Calculated properties

compound, space group, theory, result
orthorhombic C₉H₁₁ClCu₂O₁₀, "Cmcm, #63", r2SCAN+rVV10, nearest-neighbour bond length d(H–O) 0.98 Å; nearest-neighbour bond length d(H–C) 1.08 Å; nearest-neighbour bond length d(C–O) 1.23 Å; shortest C–C distance 1.39 Å; nearest-neighbour bond length d(Cu–O) 1.90 Å; nearest-neighbour bond length d(H–Cl) 2.17 Å
Fe2Co2Pt3, Cmmm, r²SCAN, shortest Co–Co distance 2.32 Å; nearest-neighbour bond length d(Fe–Co) 2.48 Å; nearest-neighbour bond length d(Co–Pt) 2.63 Å; shortest Pt–Pt distance 2.67 Å
triclinic C₁₂H₁₉N₅O₂, "P-1, #2", r2SCAN+rVV10, nearest-neighbour bond length d(H–N) 1.03 Å; nearest-neighbour bond length d(C–H) 1.09 Å; nearest-neighbour bond length d(C–O) 1.26 Å; nearest-neighbour bond length d(C–N) 1.31 Å
K3NpPu3Se8, R-3m, r2SCAN+rVV10, nearest-neighbour bond length d(Np–Se) 2.84 Å; nearest-neighbour bond length d(Pu–Se) 2.93 Å; nearest-neighbour bond length d(K–Se) 3.30 Å
hexagonal MnEuOS, "P6₃mc, #186", r²SCAN, nearest-neighbour bond length d(Mn–O) 1.93 Å; nearest-neighbour bond length d(Eu–O) 2.38 Å; nearest-neighbour bond length d(Mn–S) 2.42 Å
monoclinic PtIrP, "P2₁/c, #14", r²SCAN, nearest-neighbour bond length d(Ir–P) 2.29 Å; nearest-neighbour bond length d(Pt–P) 2.32 Å
trigonal Ca₂BaCs₃I₉, "P-3m1, #164", r2SCAN+rVV10, nearest-neighbour bond length d(Ca–I) 3.04 Å; nearest-neighbour bond length d(Ba–I) 3.32 Å; nearest-neighbour bond length d(Cs–I) 4.16 Å
monoclinic ReGe₂, "C2/m, #12", r²SCAN, shortest Ge–Ge distance 2.48 Å; nearest-neighbour bond length d(Re–Ge) 2.56 Å
monoclinic Pt₃Pb₂O₈, "C2/m, #12", r2SCAN+rVV10, nearest-neighbour bond length d(Pt–O) 2.00 Å; nearest-neighbour bond length d(Pb–O) 2.30 Å
triclinic C₇H₁₂O₁₀PbS, "P-1, #2", r2SCAN+rVV10, nearest-neighbour bond length d(H–O) 0.97 Å; nearest-neighbour bond length d(H–C) 1.08 Å; nearest-neighbour bond length d(C–O) 1.27 Å; shortest C–C distance 1.38 Å; nearest-neighbour bond length d(O–S) 1.46 Å; nearest-neighbour bond length d(Pb–O) 2.49 Å
Ta3AsS3, P63/m, r²SCAN, nearest-neighbour bond length d(Ta–S) 2.47 Å; nearest-neighbour bond length d(Ta–As) 2.63 Å
MnPd3In2, P4/mmm, r²SCAN, nearest-neighbour bond length d(Mn–Pd) 2.73 Å; nearest-neighbour bond length d(Pd–In) 2.80 Å
tetragonal ordered Ba₀.₂Sr₀.₄Ca₀.₄, "P4/mbm, #127", r²SCAN, nearest-neighbour bond length d(Sr–Ca) 3.92 Å; shortest Ba–Ba distance 4.39 Å
orthorhombic Mn₃C₂, "Pnma, #62", r²SCAN, nearest-neighbour bond length d(Mn–C) 2.01 Å
hexagonal Rh₃Ni₃Mo, "P6₃/m, #176", r²SCAN, shortest Ni–Ni distance 2.51 Å; nearest-neighbour bond length d(Ni–Rh) 2.53 Å; nearest-neighbour bond length d(Mo–Rh) 2.63 Å
tetragonal Co₄ZrGe₆, "I-42m, #121", r²SCAN, nearest-neighbour bond length d(Co–Ge) 2.27 Å; nearest-neighbour bond length d(Zr–Co) 2.83 Å
tetragonal ordered Ba₀.₈Sr₀.₂Te, "I4/mmm, #139", r2SCAN+rVV10, nearest-neighbour bond length d(Sr–Te) 3.38 Å; nearest-neighbour bond length d(Ba–Te) 3.43 Å
monoclinic C₁₄H₁₂B₂O₄, "P2₁/c, #14", r2SCAN+rVV10, nearest-neighbour bond length d(H–O) 0.97 Å; nearest-neighbour bond length d(C–H) 1.08 Å; shortest C–C distance 1.21 Å; nearest-neighbour bond length d(B–O) 1.37 Å
triclinic Nb₁₂Li₁₁O₃₆, "P1, #1", r²SCAN, nearest-neighbour bond length d(Nb–O) 1.81 Å; nearest-neighbour bond length d(Li–O) 1.94 Å
monoclinic Pd₆Ca₂Sb, "C2/m, #12", r²SCAN, nearest-neighbour bond length d(Pd–Sb) 2.57 Å; nearest-neighbour bond length d(Ca–Pd) 3.00 Å
monoclinic Pd₄Ca₄Ge₃, "C2/c, #15", r²SCAN, nearest-neighbour bond length d(Pd–Ge) 2.50 Å; nearest-neighbour bond length d(Ca–Pd) 2.95 Å
tetragonal Al₃Pt₄MnY₂, "P-4m2, #115", r²SCAN, nearest-neighbour bond length d(Pt–Al) 2.45 Å; nearest-neighbour bond length d(Mn–Pt) 2.57 Å; nearest-neighbour bond length d(Y–Pt) 3.13 Å
triclinic Ta₄BaS₈, "P-1, #2", r2SCAN+rVV10, nearest-neighbour bond length d(Ta–S) 2.45 Å; nearest-neighbour bond length d(Ba–S) 2.94 Å
Rb2Tl2Te2S, C2/m, r2SCAN+rVV10, nearest-neighbour bond length d(Tl–S) 2.63 Å; nearest-neighbour bond length d(Tl–Te) 3.06 Å; nearest-neighbour bond length d(Rb–S) 3.31 Å
tetragonal CuCaSeF, "P4/nmm, #129", r²SCAN, nearest-neighbour bond length d(Ca–F) 2.34 Å; nearest-neighbour bond length d(Cu–Se) 2.50 Å
orthorhombic Ni₂GeP, "Pnma, #62", r²SCAN, nearest-neighbour bond length d(Ni–P) 2.19 Å; nearest-neighbour bond length d(Ni–Ge) 2.34 Å
Ni3Cu3Zn2, Pmmm, r²SCAN, nearest-neighbour bond length d(Ni–Zn) 2.47 Å; nearest-neighbour bond length d(Ni–Cu) 2.48 Å; shortest Cu–Cu distance 2.50 Å
orthorhombic TmBaLiTe₃, "Cmcm, #63", r2SCAN+rVV10, nearest-neighbour bond length d(Li–Te) 2.70 Å; nearest-neighbour bond length d(Tm–Te) 3.02 Å; nearest-neighbour bond length d(Ba–Te) 3.46 Å
triclinic C₈H₇BaNO₅, "P-1, #2", r2SCAN+rVV10, nearest-neighbour bond length d(O–H) 0.98 Å; nearest-neighbour bond length d(N–H) 1.02 Å; nearest-neighbour bond length d(C–H) 1.08 Å; nearest-neighbour bond length d(C–O) 1.25 Å; shortest C–C distance 1.39 Å; nearest-neighbour bond length d(C–N) 1.39 Å
LaY2Sb, Cmcm, r2SCAN+rVV10, nearest-neighbour bond length d(Y–Sb) 3.14 Å; nearest-neighbour bond length d(La–Sb) 3.34 Å
cubic ZnPdNiHf, "F-43m, #216", r²SCAN, nearest-neighbour bond length d(Hf–Ni) 2.68 Å; nearest-neighbour bond length d(Ni–Zn) 2.68 Å; nearest-neighbour bond length d(Pd–Zn) 2.68 Å
AuSO4, C2/c, r²SCAN, nearest-neighbour bond length d(S–O) 1.48 Å; nearest-neighbour bond length d(Au–O) 2.13 Å